DFT results

A (001) film of HfO2 (roughly 10 Å in thickness, outermost O sites occupied by Se) was studied in HSE06@PBE, where its ionization energy equals 7.10 eV.
Within DFT-PBEsol, CdZn2Hg3S3Se3 (10-10) (P31m, no. 157) (slab thickness = 12.4 Å) is found to have an ionization energy of 5.69 eV.
Within r2SCAN+rVV10, SnMgN2 (11-20) (R3m, no. 160) (slab thickness = 3.4 Å) is found to have an ionization energy of 5.59 eV.
Within DFT-PBE, WZnO4 (001) (P2/c, no. 13) (slab thickness = 7.5 Å) is found to have an ionization energy of 7.56 eV.
Within DFT-PBE, a sheet of Al3Se2S is found to have an ionization energy of 5.94 eV.
A sheet of W3Se5S was studied in DFT-r2SCAN (remark: doubtful), where its ionization energy equals 5.26 eV.
Within DFT-PBE, a (11-20) film of CdZnO2 (about 8 Å thick (on the ordered crystal's own axes), with Mg for the outermost Cd) is found to have an ionization energy of 5.59 eV.
A sheet of HfSSe (P3m1, no. 156) (1-layer-thick film) was studied in PBE+D3(BJ), where its ionization energy equals 5.73 eV.
Within DFT-r2SCAN, ordered Cd0.6Hg0.4Se0.2Te0.8 (100) (I-4m2, no. 119) (slab thickness = 7.0 Å) is found to have an ionization energy of 5.34 eV.
The (110) surface of Ca3BN3 (P4/mmm) (7.6 Å film) was studied in revPBE, where its ionization energy equals 2.40 eV.
ordered InP0.4Sb0.6 (100) (Imm2, no. 44) (slab thickness = 4.4 Å) was studied in DFT-PBEsol, where its ionization energy equals 5.01 eV.
In the lab, GaN (P63mc) shows an ionisation energy of 7.5 eV (p-type; sum of electron affinity and band gap). wurtzite GaN (10-10) (slab thickness = 5.6 Å) was studied in PBE0@PBE, where its ionization energy equals 6.94 eV.
Within HSE06@PBE, a (0001) film of Mg2CaSb2 (roughly 8 Å in thickness, outermost Mg sites occupied by Pb) (remark: doubtful: the step to a band edge, which was taken from another method's bands, may not hold here) is found to have an ionization energy of 3.20 eV.
A sheet of ZnI2 (P42/nmc) (2 layers) was studied in r2SCAN+D3(BJ), where its ionization energy equals 6.26 eV.
ordered Cd0.5Hg0.5Se0.5Te0.5 (11-20) (R3m, no. 160) (slab thickness = 4.5 Å) was studied in HSEsol, where its ionization energy equals 5.86 eV.
Within rVV10, a sheet of PbBr2 (P63mc) (1 layer) is found to have an ionization energy of 7.13 eV.
Within revPBE+D3(BJ), a sheet of Al2SeS (remark: doubtful) is found to have an ionization energy of 5.87 eV.
Within r2SCAN+D3(BJ), a sheet of ordered HfS1.5Se0.5 (Cm, no. 8) (3L) is found to have an ionization energy of 6.34 eV.
Within DFT-PBE, ordered HgS0.4Se0.4Te0.2 (100) (Imm2, no. 44) (slab thickness = 6.5 Å) is found to have an ionization energy of 5.06 eV.
Al2GaAs3 (100) (I-4m2, no. 119) (slab thickness = 8.0 Å) was studied in HSE06@PBE, where its ionization energy equals 5.63 eV.
The (001) surface of CdBiS2Cl (Pnma) (12.5 Å film) was studied in DFT (LDA), where its ionization energy equals 5.27 eV.
Within DFT-PBE, M-type TaLuO4 (010) (C2/c, no. 15) (slab thickness = 10.9 Å) is found to have an ionization energy of 7.18 eV.
Within HSE06@PBE, a sheet of ordered Cd0.5Zn0.5Cl2 (C2/m, no. 12) (1-layer-thick film) is found to have an ionization energy of 8.80 eV.
Within DFT (LDA), ordered Y2Se0.5S0.5Te2 (100) (Imm2, no. 44) (slab thickness = 8.9 Å) is found to have an ionization energy of 4.34 eV.
Experimentally, SnO (P4/nmm) has an ionisation energy of 4.65 eV (film, p-type, measured in air, photoelectron spectroscopy in air). Within PBE+D3, a sheet of tetragonal SnO (1-layer-thick film) is found to have an ionization energy of 5.22 eV.
Within DFT-PBEsol, ordered Cd0.5Hg0.5S (11-20) (R3m, no. 160) (slab thickness = 8.3 Å) is found to have an ionization energy of 5.78 eV.
The (010) surface of InGaPAs (Pm) (10.2 Å film) was studied in HSE06@PBE, where its ionization energy equals 5.44 eV.
AlGaNP (11-20) (P3m1, no. 156) (slab thickness = 5.3 Å) was studied in DFT-HSE06, where its ionization energy equals 5.93 eV.
A (0001) film of SiO2 (roughly 7 Å in thickness, outermost O sites occupied by S) was studied in PBE0@PBE, where its ionization energy equals 8.36 eV.
Within DFT (LDA), ordered Cd0.8Zn0.2S0.6Se0.4 (100) (Imm2, no. 44) (slab thickness = 8.2 Å) is found to have an ionization energy of 5.97 eV.
ordered Mg0.25Zn0.75O (11-20) (P3m1, no. 156) (slab thickness = 8.1 Å) was studied in vdW-DF-C09, where its ionization energy equals 5.92 eV.
In the lab, SnS2 (P-3m1) shows an ionisation energy of 6.44 eV (single crystal, 300 K, slight surface contamination, possible band bending, XPS). A sheet of 1T-SnS2 (1-layer-thick film) was studied in PBE+D3(BJ), where its ionization energy equals 6.76 eV.